First-principles data

* hydroxylated bixbyite Y2O3(111), with 3.1 bridging OH per nm², surface Y atom (bonded to 6 O, and to Cl of the adsorbate; 1.6 Å below the adsorbate-free surface's top heavy atom) beside the adsorbed product of the step O-H* + HfCl4 → O-HfCl3* + HCl, coverage 0.52 per nm²: HSE06 ΔSCF on r2SCAN+rVV10 geometries (remark: its lab check passed, but had no case like this; its calibration, in a metal, may not carry over; the product may have lower forms; less sure for a transition metal in a compound) BE(Y 3d5/2) relative to E_vac of the surface prior to adsorption (single-line experimental calibration) 160.25 eV
* gaseous tris(ethylcyclopentadienyl)yttrium (Y(EtCp)3), Y atom (bonded to 15 C), isolated-molecule calculation: HSE06 ΔSCF on r2SCAN+rVV10 geometries (remark: its lab check passed, but lacked some of these elements; its calibration, in a metal, may not carry over; less sure for a transition metal in a compound) Y 3d5/2 CEBE (vs. vacuum, calibrated to one measured line) 162.32 eV